DFT results

formula & space group & method & result \\
\hline
Sb$_{4}$SiSe$_{8}$ & F$\bar{4}$3m, #216 & MS2 & median photon energy of the optical transitions 3.296 eV \\
KAu2PSe4 & I222, No. 23 & HSE06 hybrid DFT & median photon energy of the optical transitions 5.560 eV \\
Sn$_{4}$Pb$_{4}$Se$_{2}$Te$_{3}$S$_{3}$ & Pm, #6 & r2SCAN meta-GGA & median photon energy of the optical transitions 2.134 eV \\
Ag$_{2}$SrGeS$_{4}$ & I222, #23 & HSE06 hybrid DFT & median photon energy of the optical transitions 6.913 eV \\
Hf$_{2}$ZnMgN$_{4}$ & C2, #5 & r2SCAN meta-GGA & median photon energy of the optical transitions 6.665 eV; alloy formation enthalpy from the I$\bar{4}$2d parent compounds ZnHfN$_{2}$ and MgHfN$_{2}$ 0.781 meV atom⁻¹ \\
PtSbAs & P2$_{1}$3, #198 & MN15-L & median photon energy of the optical transitions 2.308 eV \\
SrGe$_{2}$O$_{5}$ & P$\bar{1}$, #2 & HSE06 hybrid DFT & median photon energy of the optical transitions 11.76 eV \\
ordered Cs$_{0.5}$Na$_{2.5}$As & P3m1, #156 & r2SCAN meta-GGA & median photon energy of the optical transitions 2.884 eV \\
Heusler SnFe$_{2}$Ti & Fm$\bar{3}$m, #225 & B1WC & median photon energy of the optical transitions 3.471 eV \\
scandium niobate & Cmcm, #63 & r2SCANh & median photon energy of the optical transitions 9.199 eV \\
stannite copper cadmium germanium sulfide & - & HSE06 hybrid DFT & median photon energy of the optical transitions 6.160 eV \\
Al$_{12}$Ru$_{3}$Fe & Amm2, #38 & r2SCAN meta-GGA & median photon energy of the optical transitions 2.977 eV; alloy formation enthalpy from the P42/mnm parent compounds FeAl$_{3}$ and RuAl$_{3}$ 4.703 meV atom⁻¹ \\
Ga$_{5}$BAs$_{6}$ & Pm, #6 & SCAN+rVV10 & median photon energy of the optical transitions 4.204 eV \\
AlIn$_{2}$PAs$_{2}$ & Pm, #6 & rev-vdW-DF2 & median photon energy of the optical transitions 3.744 eV \\
InGaS3 & Cc & HSE06 hybrid DFT & median photon energy of the optical transitions 7.151 eV \\
TiCdTl$_{2}$O$_{4}$ & I$\bar{4}$, #82 & mBJ & median photon energy of the optical transitions 6.757 eV \\